We ran r2SCAN on the (113) facet of HfTaOs<sub>4</sub>Al<sub>2</sub> (P4/mmm) and found that its electron work function is 4.5 eV. When Cu<sub>2</sub>NiO<sub>4</sub> (C2/c) is calculated with r2SCAN+U, the formation energy is -0.7 eV/atom. When Ba2Co5P4 (C2/m) is calculated with r2SCAN, the largest site-resolved magnetic moment is 0.81 μ_B, the saturation magnetisation μ_0M_s is 0.00 T, the magnitude of the spin polarization at the Fermi level is 0.00 % and the energy gain of the FM state over the most stable alternative spin configuration is -12 meV per magnetic atom. We ran r2SCAN+U, by a search for non-collinear orders on Li<sub>4</sub>Mn<sub>8</sub>Fe<sub>3</sub>AlO<sub>16</sub> (Pmmm) and found that its net moment μ<sub>net</sub> with unconstrained spin directions is 2.98 μB per formula unit. We ran r2SCAN on the (10-10) facet of BaSiF<sub>6</sub> (R-3m) and found that its surface energy γ is 0.4 J m⁻². When Hf3GeC2 (R-3m) is calculated with r2SCAN, the bulk modulus B<sub>0</sub> is 185 GPa. When CaHfO (Pmmn) is calculated with r2SCAN, the mass density is 7.71 g/cm3, the energy relative to competing phases is 33 meV atom⁻¹, the cohesive energy (E<sub>coh</sub>) is 5.87 eV/atom and the N(E<sub>F</sub>) is 0.25 per eV per atom. We ran r2SCAN on AgZn<sub>2</sub>InS<sub>4</sub> (I-42m) and found that its net magnetization is 0.0 Bohr magnetons per atom. When Sc<sub>3</sub>Si<sub>4</sub>Bi<sub>3</sub> (P4/mmm) is calculated with r2SCAN+rVV10, the V/N is 22 Å3/atom. We ran r2SCAN on LaCo<sub>2</sub>Cu<sub>3</sub> (P6/mmm) and found that its formation energy is 0.1 eV/atom. When Co<sub>3</sub>AsP (R3m) is calculated with r2SCAN+rVV10, the formation energy is -0.3 eV/atom. We ran HSE06 on Ca2Ag(PO4)2 (P-1) and found that its theoretical direct band gap is 2.27 eV. When Mn<sub>6</sub>IrAl (Amm2) is calculated with r2SCAN, the modulus of rigidity is 66 GPa and the Young's modulus is 165 GPa. When Ag4TaSb3O12 (R3m) is calculated with HSE06, the theoretical band gap is 2.3 eV. We ran AFQMC on cohesion (with the RPA's size correction) on CdCN<sub>2</sub> (R-3m) and found that its E<sub>coh</sub> (AFQMC) is 4.52 eV/atom and its ratio of the correlation contribution to the total cohesive energy is 44 %. When Sr<sub>2</sub>FeRuO<sub>6</sub> (C2/m) is calculated with r2SCAN+U, the largest site-resolved magnetic moment is 3.92 μ_B, the saturation magnetisation μ_0M_s is 0.00 T and the energy gain of the FM state over the most stable alternative spin configuration is -68 meV per magnetic atom. We ran r2SCAN, without spin-orbit coupling, averaged at 300 K, over all directions on LiBaSr<sub>2</sub>Sc<sub>2</sub>GaAs<sub>2</sub>O<sub>5</sub> (I-4m2) and found that its average hole effective mass is 0.65 m0. When BiCrBPTe<sub>6</sub> (P2<sub>1</sub>) is calculated with r2SCAN+rVV10 (remark: the magnetic order is undecided), the net magnetization is 0.3 Bohr magnetons per atom. When Be<sub>6</sub>SiC<sub>4</sub> (P-4m2) is calculated with r2SCAN, the modulus of rigidity is 232 GPa and the Young's modulus is 510 GPa. When LiBeAs (P4/nmm) is calculated with r2SCAN, the mass density is 3.49 g/cm3, the energy relative to competing phases is -113 meV atom⁻¹ and the cohesive energy (E<sub>coh</sub>) is 3.33 eV/atom. When it is measured, the density is 3.41 g/cm³ (ZrSiS type, single crystal). When Mn5Ge2SiB (Cmcm) is calculated with r2SCAN, the mass density is 7.02 g/cm3, the energy relative to competing phases is 59 meV atom⁻¹, the cohesive energy (E<sub>coh</sub>) is 4.10 eV/atom and the N(E<sub>F</sub>) is 0.28 per eV per atom. We ran r2SCAN+rVV10 on Ru<sub>3</sub>Bi<sub>5</sub> (P2<sub>1</sub>/m) and found that its mass density is 10.67 g/cm3, its energy relative to competing phases is 52 meV atom⁻¹, its cohesive energy (E<sub>coh</sub>) is 4.05 eV/atom and its N(E<sub>F</sub>) is 0.47 per eV per atom. We ran r2SCAN on Rb<sub>3</sub>RhO<sub>2</sub> (P4<sub>1</sub>2<sub>1</sub>2) (remark: the magnetic order is undecided) and found that its net magnetization is 0.3 Bohr magnetons per atom. When Mn<sub>2</sub>NiCu<sub>2</sub>Al (C2/m) is calculated with r2SCAN, the modulus of rigidity is 83 GPa and the Young's modulus is 204 GPa.